| Formula | Space group | Method | Remark | Result |
|---|---|---|---|---|
| Fe2Pd3Au | P4/mmm | EAM (force field) | - | isotropic shear modulus μ (Hill approximation) 44.29 GPa; isotropic Young's modulus in the Voigt–Reuss–Hill (VRH) scheme 122.3 GPa; single-crystal elastic constant C11 257.1 GPa; single-crystal elastic constant C12 123.0 GPa; single-crystal elastic constant C13 159.2 GPa; single-crystal elastic constant C33 169.8 GPa |
| In3Ga2As2PSb2 | No. 5 | PET-OMat-S (machine-learned potential) | - | isotropic shear modulus μ (Hill approximation) 26.37 GPa; isotropic Young's modulus in the Voigt–Reuss–Hill (VRH) scheme 66.70 GPa; highest phonon frequency at q = 0 for the cell used in the calculation 291.7 cm-1; ΔE_mix vs. I-4m2 In3Ga2As3Sb2 and I-4m2 In3Ga2P3Sb2 1.144 meV atom⁻¹; Hill-averaged Poisson ratio 0.265; HV (empirical estimate) 3.981 GPa |
| BeHgS2 | No. 31 | PET-OMat-S (machine-learned potential) | - | isotropic shear modulus μ (Hill approximation) 31.36 GPa; isotropic Young's modulus in the Voigt–Reuss–Hill (VRH) scheme 81.00 GPa; highest phonon frequency at q = 0 for the cell used in the calculation 543.5 cm-1; Hill-averaged Poisson ratio 0.291; polycrystalline longitudinal sound velocity 4.295 km/s; transverse sound velocity vt of the polycrystalline aggregate 2.330 km/s |
| ScHfZnIn | No. 99 | MACE-MPA-0 (machine-learned potential) | - | isotropic shear modulus μ (Hill approximation) 41.54 GPa; isotropic Young's modulus in the Voigt–Reuss–Hill (VRH) scheme 107.1 GPa; single-crystal elastic constant C11 131.9 GPa; single-crystal elastic constant C12 48.30 GPa; single-crystal elastic constant C13 74.48 GPa; single-crystal elastic constant C33 105.1 GPa |
| CaMgAu2 | No. 123 | PET-OMAD-S (machine-learned potential) | - | isotropic shear modulus μ (Hill approximation) 24.78 GPa; isotropic Young's modulus in the Voigt–Reuss–Hill (VRH) scheme 66.04 GPa; single-crystal elastic constant C11 78.16 GPa; single-crystal elastic constant C12 57.65 GPa; single-crystal elastic constant C13 55.64 GPa; single-crystal elastic constant C33 100.7 GPa |
| MgMnF4 | C2/c | DFT-PBEsol | - | isotropic shear modulus μ (Hill approximation) 35.92 GPa; isotropic Young's modulus in the Voigt–Reuss–Hill (VRH) scheme 94.35 GPa; maximum local spin moment 4.358 μB; Hill-averaged Poisson ratio 0.313; polycrystalline longitudinal sound velocity 5.929 km/s; transverse sound velocity vt of the polycrystalline aggregate 3.092 km/s |
| Ba3Pd2Ge4 | C2/m | MACE-MPA-0 (machine-learned potential) | - | isotropic shear modulus μ (Hill approximation) 21.11 GPa; isotropic Young's modulus in the Voigt–Reuss–Hill (VRH) scheme 54.79 GPa; Hill-averaged Poisson ratio 0.298; polycrystalline longitudinal sound velocity 3.482 km/s; transverse sound velocity vt of the polycrystalline aggregate 1.869 km/s; Debye temperature from elastic constants 204.7 K |
| CuInTeS | No. 1 | DFT-r2SCAN | - | isotropic shear modulus μ (Hill approximation) 22.98 GPa; isotropic Young's modulus in the Voigt–Reuss–Hill (VRH) scheme 60.87 GPa; highest phonon frequency at q = 0 for the cell used in the calculation 317.9 cm-1; Hill-averaged Poisson ratio 0.325; polycrystalline longitudinal sound velocity 4.007 km/s; transverse sound velocity vt of the polycrystalline aggregate 2.042 km/s |
| LaRuCo2 | R3m | SevenNet-l3i5 (machine-learned potential) | - | isotropic shear modulus μ (Hill approximation) 22.91 GPa; isotropic Young's modulus in the Voigt–Reuss–Hill (VRH) scheme 64.12 GPa; single-crystal elastic constant C11 176.9 GPa; single-crystal elastic constant C12 85.45 GPa; single-crystal elastic constant C13 74.82 GPa; single-crystal elastic constant C33 139.3 GPa |
| MgSnP | R-3m | PET-MAD-S 1.6 (machine-learned potential) | - | isotropic shear modulus μ (Hill approximation) 26.57 GPa; isotropic Young's modulus in the Voigt–Reuss–Hill (VRH) scheme 68.21 GPa; single-crystal elastic constant C11 91.85 GPa; single-crystal elastic constant C12 41.30 GPa; single-crystal elastic constant C13 19.71 GPa; single-crystal elastic constant C33 128.3 GPa |
| Zr3Ti5Au2Ag2 | Imm2 | EAM (force field) | doubtful: it relaxed to a cell whose proportions differ from the given one's by over 8% | isotropic shear modulus μ (Hill approximation) 25.34 GPa; isotropic Young's modulus in the Voigt–Reuss–Hill (VRH) scheme 70.50 GPa; highest phonon frequency at q = 0 for the cell used in the calculation 241.2 cm-1; ΔE_mix vs. P4/mmm Zr4AuAg and P4/mmm Ti4AuAg -37.75 meV atom⁻¹; Hill-averaged Poisson ratio 0.391; polycrystalline longitudinal sound velocity 4.195 km/s |
| K2LiGaP2 | No. 72 | DFT-PBEsol | - | isotropic shear modulus μ (Hill approximation) 19.78 GPa; isotropic Young's modulus in the Voigt–Reuss–Hill (VRH) scheme 48.48 GPa; highest phonon frequency at q = 0 for the cell used in the calculation 374.3 cm-1; Hill-averaged Poisson ratio 0.225; polycrystalline longitudinal sound velocity 4.590 km/s; transverse sound velocity vt of the polycrystalline aggregate 2.733 km/s |
| Ba3TaNbTiO9 | No. 156 | SevenNet-l3i5 (machine-learned potential) | - | isotropic shear modulus μ (Hill approximation) 78.18 GPa; isotropic Young's modulus in the Voigt–Reuss–Hill (VRH) scheme 200.1 GPa; highest phonon frequency at q = 0 for the cell used in the calculation 642.7 cm-1; ΔE_mix vs. P-3m1 Ba3Ta2TiO9 and P-3m1 Ba3Nb2TiO9 -5.237 meV atom⁻¹; Hill-averaged Poisson ratio 0.280; polycrystalline longitudinal sound velocity 6.057 km/s |
| Ag5Al4 | I4/mmm | EAM (force field) | - | isotropic shear modulus μ (Hill approximation) 29.63 GPa; isotropic Young's modulus in the Voigt–Reuss–Hill (VRH) scheme 81.37 GPa; single-crystal elastic constant C11 158.0 GPa; single-crystal elastic constant C12 72.66 GPa; single-crystal elastic constant C13 93.27 GPa; single-crystal elastic constant C33 128.9 GPa |
| Cs3KNiO4 | Cm | PET-OMat-S (machine-learned potential) | - | isotropic shear modulus μ (Hill approximation) 10.65 GPa; isotropic Young's modulus in the Voigt–Reuss–Hill (VRH) scheme 27.25 GPa; highest phonon frequency at q = 0 for the cell used in the calculation 555.7 cm-1; ΔE_mix vs. C2/m Cs4NiO4 and C2/m K4NiO4 4.695 meV atom⁻¹; Hill-averaged Poisson ratio 0.280; polycrystalline longitudinal sound velocity 2.877 km/s |
| Fe4Pt3Ni | No. 12 | SevenNet-0 (machine-learned potential) | - | isotropic shear modulus μ (Hill approximation) 33.54 GPa; isotropic Young's modulus in the Voigt–Reuss–Hill (VRH) scheme 90.59 GPa; Hill-averaged Poisson ratio 0.351 |
| Ge2Sn2SeSTe2 | No. 6 | PET-OMAD-S (machine-learned potential) | - | isotropic shear modulus μ (Hill approximation) 20.18 GPa; isotropic Young's modulus in the Voigt–Reuss–Hill (VRH) scheme 51.66 GPa; highest phonon frequency at q = 0 for the cell used in the calculation 206.8 cm-1; ΔE_mix vs. R3m GeSnSTe and R3m GeSnSeTe 2.239 meV atom⁻¹; Hill-averaged Poisson ratio 0.280; polycrystalline longitudinal sound velocity 3.305 km/s |
| LiHg2GaTe4 | No. 121 | PBEsol+D3(BJ) | - | isotropic shear modulus μ (Hill approximation) 12.84 GPa; isotropic Young's modulus in the Voigt–Reuss–Hill (VRH) scheme 34.87 GPa; single-crystal elastic constant C11 49.94 GPa; single-crystal elastic constant C12 33.33 GPa; single-crystal elastic constant C13 37.45 GPa; single-crystal elastic constant C33 54.05 GPa |
| CoPdNi4 | P4mm | MACE-MPA-0 (machine-learned potential) | - | isotropic shear modulus μ (Hill approximation) 94.25 GPa; isotropic Young's modulus in the Voigt–Reuss–Hill (VRH) scheme 245.1 GPa; single-crystal elastic constant C11 340.1 GPa; single-crystal elastic constant C12 106.2 GPa; single-crystal elastic constant C13 169.3 GPa; single-crystal elastic constant C33 270.6 GPa |
| BaSbP2 | C2/m | MACE-MPA-0 (machine-learned potential) | - | isotropic shear modulus μ (Hill approximation) 15.64 GPa; isotropic Young's modulus in the Voigt–Reuss–Hill (VRH) scheme 40.29 GPa; highest phonon frequency at q = 0 for the cell used in the calculation 307.2 cm-1; Hill-averaged Poisson ratio 0.288; polycrystalline longitudinal sound velocity 3.335 km/s; transverse sound velocity vt of the polycrystalline aggregate 1.821 km/s |
| CoPtF6 | No. 163 | PET-OMat-S (machine-learned potential) | - | isotropic shear modulus μ (Hill approximation) 26.82 GPa; isotropic Young's modulus in the Voigt–Reuss–Hill (VRH) scheme 67.30 GPa; single-crystal elastic constant C11 67.04 GPa; single-crystal elastic constant C12 25.32 GPa; single-crystal elastic constant C13 36.62 GPa; single-crystal elastic constant C33 88.94 GPa |
| MgZnHg4Se6 | Cm | N12 | - | isotropic shear modulus μ (Hill approximation) 16.80 GPa; isotropic Young's modulus in the Voigt–Reuss–Hill (VRH) scheme 45.14 GPa; highest phonon frequency at q = 0 for the cell used in the calculation 274.9 cm-1; ΔE_mix vs. Imm2 MgHg2Se3 and Imm2 ZnHg2Se3 0.912 meV atom⁻¹; Hill-averaged Poisson ratio 0.344; polycrystalline longitudinal sound velocity 3.208 km/s |
| TaVSi | No. 129 | PET-OMat-S (machine-learned potential) | - | isotropic shear modulus μ (Hill approximation) 76.80 GPa; isotropic Young's modulus in the Voigt–Reuss–Hill (VRH) scheme 204.2 GPa; single-crystal elastic constant C11 245.6 GPa; single-crystal elastic constant C12 221.8 GPa; single-crystal elastic constant C13 118.9 GPa; single-crystal elastic constant C33 390.1 GPa |
| Ti3Co5Al2 | No. 123 | SevenNet-0 (machine-learned potential) | - | isotropic shear modulus μ (Hill approximation) 55.17 GPa; isotropic Young's modulus in the Voigt–Reuss–Hill (VRH) scheme 148.5 GPa; single-crystal elastic constant C11 215.3 GPa; single-crystal elastic constant C12 156.2 GPa; single-crystal elastic constant C13 129.0 GPa; single-crystal elastic constant C33 193.7 GPa |